First-principles data

1. Cu (111), bare, reaction [C6H4N3]* + Hf(NMe2)4 → NMe2* + [C6H4N3]Hf(NMe2)3* (Hf(NMe2)4 = tetrakis(dimethylamido)hafnium) at a full inhibitor layer of benzotriazole (bound by benzotriazole → C6H4N3* + ½ H2; 4.7 per nm²), A = 1.48 nm², P = 10 Pa: transition-state theory on optB88-vdW//r2SCAN+rVV10 (remark: not checked against measurements; a structure isn't fully relaxed; from a constrained structure, not a true saddle; with estimated vibrations) log10 k_fwd (k_fwd in s⁻¹, adsorbed reactant) at 250 °C -41.5
2. W (110), bare, reaction Mo(NMe2)4 → Mo(NMe2)3* + NMe2* (Mo(NMe2)4 = tetrakis(dimethylamido)molybdenum) at a full inhibitor layer of butanethiol (bound by BuSH → C4H9* + S* + ½ H2; 2.7 per nm²), less one molecule per cell,, A = 1.48 nm², P = 10 Pa: transition-state theory on optB88-vdW//r2SCAN+rVV10 (remark: not checked against measurements; from a constrained structure, not a true saddle; its electronic state is in doubt; the inhibitors move aside, over an unknown barrier; the top may be a constrained point on the way into the layer; with estimated vibrations) log10 k_fwd (k_fwd in s⁻¹, adsorbed reactant) at 250 °C -4.7
3. amorphous Si3N4 with surface densities of 4.3 NH2 and 4.3 NH per nm², reaction N-H* + Ru(cymene)(chd) → N-Ru(chd)(cymene·H)* (Ru(cymene)(chd) = (1,3-cyclohexadiene)(p-cymene)ruthenium), A = 1.16 nm², P = 10 Pa: transition-state theory on ωB97M-V//r2SCAN+rVV10 (remark: r2SCAN+rVV10 missed its lab check on sticking probabilities; a lower path may exist; crowded by its periodic images; its edge-sharing tetrahedra may be unusually reactive; one patch of a glass that a learned potential made; the saddle may be that of another motion; the slab has a lower form; with estimated vibrations) log10 k_fwd (k_fwd in s⁻¹, adsorbed reactant) at 250 °C -5.3
4. amorphous Al2O3 surface with an OH density of 7.2 nm⁻², reaction O-[C3H7Cl2Si]* + MoO2Cl2 → O-MoOCl2(O[C3H7Cl2Si])* at a full inhibitor layer of trichloro(propyl)silane (bound by Si(nPr)Cl3 + H* → SiC3H7Cl2* + HCl; 2.7 per nm²), A = 1.11 nm², P = 10 Pa: transition-state theory on rev-vdW-DF2//r2SCAN+rVV10 (remark: not checked against measurements; an unconfirmed saddle; one patch of a glass that a learned potential made; the slab has a lower form; with estimated vibrations) log10 k_fwd (k_fwd in s⁻¹, adsorbed reactant) at 400 °C 3.4
5. amorphous SiO2 with 4.1 OH per nm², reaction Ru(C6H6)(chd) → Ru(C6H6)* + chd (Ru(C6H6)(chd) = (benzene)(1,3-cyclohexadiene)ruthenium) at a full inhibitor layer of bis(dimethylamino)dimethylsilane (bound by SiMe2(NMe2)2 + H* → SiC4H12N* + C2H7N; 2.1 per nm²), less one molecule per cell,, 1.45 nm² cell, gas at 10 Pa: transition-state theory on HSE06-D3(BJ)//r2SCAN+rVV10 (remark: not checked against measurements; from a constrained structure, not a true saddle; one patch of a glass that a learned potential made; the constraint may raise the top; the reference layer relaxed to a lower form; the slab has a lower form; the true top may be higher; with estimated vibrations) log10 k_fwd (k_fwd in s⁻¹, adsorbed reactant) at 250 °C -22.0
6. amorphous Ta2O5 surface with an OH density of 4.7 nm⁻², reaction BuPO3H2 → O2P(OH)Bu* + H* (by O-H scission; BuPO3H2 = butylphosphonic acid), A = 1.27 nm², P = 10 Pa: transition-state theory on ωB97M-V//r2SCAN+rVV10 (remark: r2SCAN+rVV10 missed its lab check on sticking probabilities; one patch of a glass that a learned potential made; the slab has a lower form; with estimated vibrations) log10 k_fwd (k_fwd in s⁻¹, adsorbed reactant) at 250 °C 10.4
7. wurtzite CoO(0001) with 5.7 bridging OH per nm² (a model of cobalt's native oxide), reaction Ru(tmm)(CO)3 → Ru(tmm)(CO)2* + CO (Ru(tmm)(CO)3 = tricarbonyl(trimethylenemethane)ruthenium) at a full inhibitor layer of acetic acid (bound by AcOH + OH* → C2H3O2* + H2O; 5.7 per nm²), 1.40 nm² cell, gas at 10 Pa: transition-state theory on HSE06-D3(BJ)//r2SCAN+rVV10 (remark: not checked against measurements; from a constrained structure, not a true saddle; with estimated vibrations) log10 k_fwd (k_fwd in s⁻¹, adsorbed reactant) at 250 °C -49.1
8. Ru (0001), bare, reaction [C5H14NSi]* + HfCpCl3 → Cl* + [C5H14NSi]Hf(C5H5)Cl2* (HfCpCl3 = trichloro(cyclopentadienyl)hafnium) at a full inhibitor layer of (dimethylamino)trimethylsilane (bound by SiMe3(NMe2) → SiC5H14N* + ½ H2; 1.9 per nm²), A = 1.57 nm², P = 10 Pa: transition-state theory on rev-vdW-DF2//r2SCAN+rVV10 (remark: not checked against measurements; an unconfirmed saddle; with estimated vibrations) log10 k_fwd (k_fwd in s⁻¹, adsorbed reactant) at 250 °C 0.1